First-principles data

1. C6H3N2Br5 (space group P1): r2SCAN+D4 magnetic moment 0.00 μB/atom
2. GdNi2S (space group Pnma): r2SCAN enthalpy of formation -0.69 eV per atom
3. CsLaSe2 (space group R-3m): r2SCAN density ρ 4.89 g/cm3, energy relative to the most stable decomposition products -117 meV per atom, E_coh 4.51 eV per atom
4. KPt2ScS6 (space group C2/m): r2SCAN density ρ 4.35 g/cm3, E_coh 4.45 eV per atom
5. KCrF6 (space group R-3): r2SCAN+U (remark: the magnetic order is undecided) magnetic moment 0.12 μB/atom
6. L11 CoPt (space group R-3m): PBE enthalpy of formation -0.03 eV per atom; vs expt.: CoPt (P4/mmm): formation enthalpy = -26.8 kJ/mol (ordered)
7. Ac2AgIn (space group Fm-3m): r2SCAN enthalpy of formation -0.42 eV per atom
8. Li2Bi2Ta2O9 (space group Pbam): r2SCAN calculated minimum direct energy gap 2.14 eV
9. Mn2Ge (space group P-3m1): PBE magnetic moment 0.06 μB/atom
10. RbV2HTe2 (space group P4/mmm): r2SCAN density ρ 5.15 g/cm3, energy relative to the most stable decomposition products -65 meV per atom, E_coh 3.58 eV per atom
11. CuMnO2 (space group P42/mmc): HSE06 Heyd–Scuseria–Ernzerhof (HSE06) energy gap Eg 1.47 eV
12. NiO(OH) (space group Pmn21): r2SCAN+U enthalpy of formation -1.01 eV per atom; vs expt.: NiO(OH) (phase not stated): formation enthalpy = -391.2 kJ/mol (298 K)
13. open-framework Si (Si24): r2SCAN density ρ 2.15 g/cm3, energy relative to the most stable decomposition products 110 meV per atom, E_coh 4.56 eV per atom; vs expt.: density = 2.163 g/cm³ (Si24); Si (Fd-3m): cohesive energy = 109 kcal/mol (298 K)
14. LiMgP (space group P63mc): r2SCANh volume 18.0 A^3/atom
15. Zn2SiTe4 (space group I-42m): HSE06 calculated minimum direct energy gap 2.30 eV
16. LiLa2AuO6 (space group P21/c): PBE volume 13.0 A^3/atom
17. AcCl2F (space group P63/mmc): r2SCAN+rVV10 sliding barrier ΔE_slide 2.62 meV/Å^2, interlayer sliding barrier (at the harder gap if there are two) 2.62 meV/Å^2
18. Zr3As2 (space group Pnma): r2SCAN enthalpy of formation -1.20 eV per atom
19. MgCr2HfN4 (space group P2/m): r2SCANh Eg (r2SCANh) 2.17 eV, offset of the lowest direct bandgap above the fundamental bandgap with the r2SCANh hybrid functional 0.28 eV
20. RbPd2F5 (space group Imma): r2SCAN+rVV10 volume 15.8 A^3/atom
21. Cs4Sn5 (space group I4): HSE06 calculated bandgap 1.03 eV
22. Ba2Bi2Te (space group Fmmm): PBE enthalpy of formation -1.02 eV per atom
23. L21 Co2FeSn: PBE enthalpy of formation 0.00 eV per atom
24. beta-TeO3: diffusion Monte Carlo on cohesion (with LDA's fixed nodes) E_coh (DMC) 3.22 eV per atom